crystal  system  functional  remark  IR intensity per cell with the field normal to the surface [km/mol]
α-cristobalite SiO2(101) slab bearing 4.9 single silanols (≡Si-OH) per square nanometer of surface  band of the O-C stretch of CH3 bonded to O (the 2nd highest in wavenumber of 3 such; one mode per cell) at the reacting site before the step O-Hf(OMe)3* + H2S → O-Hf(OMe)2(SH)* + MeOH (earlier: Hf(OMe)4 monomer binds at O-H and loses OMe as MeOH), 1.6 nm² cell  GGA-PBEsol  not checked against measurements  8.7
NH2/NH-terminated β-Si3N4(0001) (6.0 NH2 nm⁻², 6.0 NH nm⁻²)  band of the wag of NH2 bonded to Hf (2 modes per cell) at the reacting site before the step N-H* + N-Hf(NH2)3* → (N)2Hf(NH2)2* + NH3 (earlier: HfCl4 binds at N-H and loses Cl as HCl, then NH3 replaces the grafted group's Cl with NH2, releasing HCl (three times)), 1.5 nm² cell  r²SCAN+rVV10  not checked against measurements; less sure, as it couples to atoms that were held  16